DFT results

We ran DFT-r2SCAN on Ag2HgGeTe4 in I-42m, tetragonal and found that its E_form is -0.12 eV per atom.
When Ga4Al2N3P3 in R3 is calculated with DFT-HSE06 (remark: doubtful: it includes the strain energy of another functional's geometry), the E_form is -0.46 eV per atom.
We ran MACE-MPA-0 (machine-learned potential) on Ni15In4Sn in P4/mmm and found that its E_form is -0.08 eV per atom.
When YSc5Ga6O18 in P3, trigonal is calculated with DFT-r2SCAN, the E_form is -3.01 eV per atom.
We ran DFT-PBEsol on Ca2Al3 in Fdd2, orthorhombic and found that its E_form is -0.25 eV per atom.
When NiAuSn2 in Pmmn, orthorhombic is calculated with SCAN+rVV10 (remark: doubtful: it includes the strain energy of another functional's geometry), the E_form is -0.18 eV per atom.
When Hf2Pt2GaBi in I-42d, tetragonal is calculated with r2SCAN+D3(BJ)-ATM, the E_form is -0.92 eV per atom.
When TaW2Mo4 in I4mm, tetragonal is calculated with r2SCAN+D3(BJ) (remark: doubtful: it includes the strain energy of another functional's geometry), the E_form is -0.08 eV per atom.
When NaLa2TlS4 in P2/m, monoclinic is calculated with DFT-r2SCAN, the E_form is -1.93 eV per atom.
When Zr6BSb2 in P-62m, hexagonal is calculated with DFT-r2SCAN, the E_form is -0.70 eV per atom.
When HfTa2MoC4 in I-4m2, tetragonal is calculated with DFT-r2SCAN, the E_form is -0.64 eV per atom.
When HfZr2Ru9C3 in P-3m1, trigonal is calculated with SevenNet-l3i5 (machine-learned potential), the E_form is -0.36 eV per atom.
When BaScP in P4/nmm, tetragonal is calculated with r2SCAN+SOC (remark: doubtful: it includes the strain energy of another functional's geometry), the E_form is -1.11 eV per atom.
When Cu4In4Se7S in Imm2 is calculated with WC (remark: doubtful: it includes the strain energy of another functional's geometry), the E_form is -0.39 eV per atom.
When Ag2GeS3 in Cc, monoclinic is calculated with DFT-HSE06, the E_form is -0.30 eV per atom. In experiments on Ag2GeS3 (Cmc21), the formation enthalpy is -198 kJ/mol (298 K, EMF).
We ran r2SCAN-L on LiScPdGe in F-43m (remark: doubtful: it includes the strain energy of another functional's geometry) and found that its E_form is -0.72 eV per atom.